First-principles data

YTaO4 (010) [P21/c] (terminated by O over O and YTa) was studied in r2SCAN meta-GGA, where its half the trace of the surface stress tensor (tensile positive) equals 1.1 N/m.